Simulation summary

Crystal & Symmetry & System & Functional & Remark & Result \\
\hline
RhIr7 & Fm-3m & platinum at the iridium position (PtIr) (next to 10 Ir and 2 Rh), substituted fraction x = 1/28 & PBEsol & - & density of states within about 0.4 eV of the Fermi energy 0.998 states/eV per atom \\
InCu2 & Cmcm & neutral copper vacancy (VCu), 36-atom supercell & HSE12 & - & density of states within about 0.4 eV of the Fermi energy 0.211 states/eV per atom \\
Sn2HfS3Se3 & - & lead at the tin position (PbSn) (next to 4 S and 2 Se) in a sheet, 10% Pb-doped & r2SCAN & - & ionization potential 6.36 eV \\
Cu3BeSe2Te2 & C2 & - & r2SCAN & - & reflectance (589 nm) 61.40 %; refractive index n (λ = 589 nm) 0.437; optical extinction coefficient at a wavelength of 589 nm 1.570; refractive index n (λ = 193 nm) 1.840; optical extinction coefficient at a wavelength of 193 nm 1.744 \\
Ir3Cu & C2/m & neutral Cu-on-Ir antisite (next to 4 Cu and 8 Ir), 36-atom cell, Ir-rich & r2SCAN & - & defect formation enthalpy ΔHf 0.11 eV \\
tetragonal strontium hafnate & I4/mcm & magnesium at the strontium position (MgSr), substituted fraction x = 1/6 & SCAN+rVV10 & doubtful: it includes the strain energy of another functional's geometry & substitution energy 3.06 eV \\
Sr2FeTaO6 & P21/c & (010) surface, 5.6 Å film & r2SCAN & not the ground state & largest local spin magnetic moment μ_spin 3.779 Bohr magnetons \\
Cu2AgPd3 & P-3m1 & (10-10) face, 4.7 Å slab & PBEsol & - & WF 5.01 eV \\